Task: estimate the r2SCAN result for InAu3Mg2Gd3 (#38).
Answer: nearest-neighbour Mg–Au distance 2.74 Å, nearest-neighbour Au–In distance 2.88 Å and nearest-neighbour Gd–Au distance 3.06 Å

Task: estimate the r2SCAN result for CsPF6 (R-3).
Answer: nearest-neighbour P–F distance 1.62 Å and nearest-neighbour Cs–F distance 3.13 Å

Task: estimate the r2SCAN+U result for FeLi2P2O7 (#15).
Answer: nearest-neighbour P–O distance 1.49 Å, nearest-neighbour Li–O distance 1.89 Å and nearest-neighbour Fe–O distance 2.00 Å

Q: What does r2SCAN give for V6GeAs (#200)?
A: The shortest V–V bond length is 2.34 Å, the nearest-neighbour V–As distance is 2.63 Å and the nearest-neighbour V–Ge distance is 2.64 Å.

Q: What does r2SCAN give for GaCoY2 (#11)?
A: The nearest-neighbour Co–Ga distance is 2.50 Å and the nearest-neighbour Y–Co distance is 2.81 Å.

Q: What does r2SCAN give for Al2PbSb2O7 (#155)?
A: The nearest-neighbour Al–O distance is 1.72 Å, the nearest-neighbour Sb–O distance is 1.96 Å and the nearest-neighbour Pb–O distance is 2.63 Å.

Q: What does r2SCAN+rVV10 give for Rb2SrNpS4 (P2/m)?
A: The nearest-neighbour Np–S distance is 2.68 Å, the nearest-neighbour Sr–S distance is 2.95 Å and the nearest-neighbour Rb–S distance is 3.26 Å.

Q: What does r2SCAN give for AuRhSc2 (#123)?
A: The nearest-neighbour Sc–Au distance is 2.86 Å and the nearest-neighbour Sc–Rh distance is 2.86 Å.

Q: What does r2SCAN give for IrNi5Ti2 (#55)?
A: The nearest-neighbour Ti–Ni distance is 2.52 Å, the shortest Ni–Ni bond length is 2.53 Å and the nearest-neighbour Ti–Ir distance is 2.57 Å.

Q: What does r2SCAN give for Rb5TlF6 (C2/m)?
A: The nearest-neighbour Tl–F distance is 2.79 Å and the nearest-neighbour Rb–F distance is 2.80 Å.

Q: What does r2SCAN+U give for UHgK2I6 (#146)?
A: The nearest-neighbour U–I distance is 3.03 Å, the nearest-neighbour K–I distance is 3.53 Å and the nearest-neighbour Hg–I distance is 3.89 Å.

Q: What does r2SCAN give for Ir8Mn (#139)?
A: The shortest Ir–Ir bond length is 2.69 Å and the nearest-neighbour Mn–Ir distance is 2.70 Å.

Task: estimate the r2SCAN+U result for K2Fe3(P2O7)2·2H2O (P21/c).
Answer: nearest-neighbour H–O distance 0.98 Å, nearest-neighbour P–O distance 1.50 Å, nearest-neighbour Fe–O distance 2.03 Å and nearest-neighbour K–O distance 2.72 Å

Q: What does r2SCAN give for Zn4AuNb (#191)?
A: The shortest Zn–Zn bond length is 2.44 Å, the nearest-neighbour Nb–Zn distance is 2.83 Å and the nearest-neighbour Au–Zn distance is 2.87 Å.

Task: estimate the r2SCAN+rVV10 result for SnBiCsSe4 (#11).
Answer: nearest-neighbour Sn–Se distance 2.48 Å, nearest-neighbour Bi–Se distance 2.83 Å and nearest-neighbour Cs–Se distance 3.42 Å

Q: What does r2SCAN give for FrRb5F6 (C2/m)?
A: The nearest-neighbour Rb–F distance is 2.75 Å and the nearest-neighbour Fr–F distance is 2.99 Å.